Simulation summary

HSE06 run on monoclinic Co₃Ni₂O₈ (cobalt nickel oxide) (#12) finished: maximum site-projected spin moment = 1.547 μ_B
HSE12 run on tetragonal NpOS (#129) finished: maximum site-projected spin moment = 2.717 μ_B
HISS run on hexagonal FeCN₂(112̄0) surface (#194), 6.1 Å thick layer (remark: not the ground state) finished: maximum site-projected spin moment = 3.429 μ_B
HSE06 run on tetragonal MnAg₃Se₄ (manganese silver selenide) (#121), (100) surface, 5.8 Å thick layer finished: maximum site-projected spin moment = 3.622 μ_B
HSE06 run on perovskite FeCaO₃(100) surface (#62), 5.3 Å thick layer finished: maximum site-projected spin moment = 3.188 μ_B
B1WC run on scheelite-type VLuO₄, C-for-O substitution (C_O), site fraction 1/16 (remark: doubtful: differences from other cells or methods may come from unequal k-meshes, smearings or other settings) finished: maximum site-projected spin moment = 0.700 μ_B
LDA+U run on monoclinic CrK₂OF₅ (#15) finished: maximum site-projected spin moment = 1.099 μ_B
TM run on tetragonal SrCaMnO₄ (strontium calcium manganese oxide) (#107) finished: maximum site-projected spin moment = 2.568 μ_B
HISS run on rhombohedral intermetallic CoCu(101̄1) surface (#166), 4.3 Å thick layer finished: maximum site-projected spin moment = 1.971 μ_B
HSE06 run on RaCrS₂ (radium chromium sulfide), (001)-oriented slab, about 9 Å thick, orientation given in the ordered crystal's axes, with selenium in place of the outermost sulfur finished: maximum site-projected spin moment = 3.481 μ_B
WC run on trigonal Li₂SrSe₂ (lithium strontium selenide) (#164), neutral Sr interstitial (Srᵢ), calculated in a cell of 30 atoms finished: maximum site-projected spin moment = 0.000 μ_B
BEEF-vdW run on trigonal NaLiReI₆ (sodium lithium rhenium iodide) (#149) (remark: not the ground state) finished: maximum site-projected spin moment = 2.262 μ_B